- Al(C2H5)I adsorbed on θ-CuAl2(101) (Al/Cu-terminated): rev-vdW-DF2 sum of net atomic Bader charges over the adsorbate 0.21 e, work-function difference between the surface with and without the adsorbate, one adsorbate per 1.41 nm² -0.14 eV, largest harmonic frequency of the adsorbed species 2976 cm^-1
- gaseous Al(OiPr), name: isopropoxoaluminium: binary-encounter-Bethe (BEB) theory on G0W0 levels//ωB97X-D3(BJ) (remark: not checked against measurements) total electron-impact ionization cross section at 10 eV 0.365 Å², total electron-impact ionization cross section at 12 eV 1.18 Å², total electron-impact ionization cross section at 15 eV 2.76 Å², total electron-impact ionization cross section at 20 eV 5.90 Å², total electron-impact ionization cross section at 30 eV 10.1 Å², total electron-impact ionization cross section at 50 eV 13.4 Å²
- single F atom adsorbed on monolayer 1T-HfS2: transition-state theory on HSE06//r²SCAN+rVV10 with r²SCAN+rVV10's prefactor (remark: the same calculation in r2SCAN+rVV10 missed its lab check on barriers; the program warned about an electronic state; may depend on the cell and k-mesh) k_hop per path along the easiest direction (T = 25 °C) 0.016 s⁻¹, k_hop per path along the easiest direction (T = 100 °C) 13 s⁻¹, k_hop per path along the easiest direction (T = 250 °C) 27000 s⁻¹, k_hop per path along the easiest direction (T = 400 °C) 1.9e+06 s⁻¹
- single Hf atom adsorbed at an A-type, square-microfaceted step of Re(0001): RPBE energy change for attachment to the step from the lower terrace, relative to the terrace site -1.051 eV